Computed values

Crystal  Symmetry  Case  Method  Result
FeB-type hafnium monosilicide  -  -  SCAN+rVV10  electronic density of states near the Fermi level (within about 0.4 eV) 0.248 states/eV per atom
CdInPd3Si  R3m  -  HSE03  electronic density of states near the Fermi level (within about 0.4 eV) 0.350 states/eV per atom
HfFePt2  P4/mmm  -  rev-vdW-DF2  electronic density of states near the Fermi level (within about 0.4 eV) 0.619 states/eV per atom; spin polarisation near the Fermi level -83.30 %; highest spin moment of any atom 2.089 μ_B
V9TiRe2  Cmmm  -  HSE06  electronic density of states near the Fermi level (within about 0.4 eV) 0.971 states/eV per atom; mixing enthalpy with respect to P4/mmm V3Re and P4/mmm V3Ti 9.245 meV/atom
Y3Zn2CdIn6  C2/m  +2% uniaxial strain along [010]  GGA-PBEsol  electronic density of states near the Fermi level (within about 0.4 eV) 0.366 states/eV per atom; energy relative to the unstrained structure 2.799 meV/atom; uniaxial normal stress (compression negative) 2.008 GPa
Nb3SeTe8  C2/m  +3.38% shear strain between [100] and [010]  TM  electronic density of states near the Fermi level (within about 0.4 eV) 0.675 states/eV per atom
Y6Zn3AlGa2  Immm  +3.6% uniaxial strain along [001]  HSE06  electronic density of states near the Fermi level (within about 0.4 eV) 0.486 states/eV per atom; energy relative to the unstrained structure 10.30 meV/atom; uniaxial normal stress (compression negative) 3.949 GPa
Ga7P3Bi2Sb2  R3m  on the lattice of In7P3Bi2Sb2  GGA-PBEsol  electronic density of states near the Fermi level (within about 0.4 eV) 0.176 states/eV per atom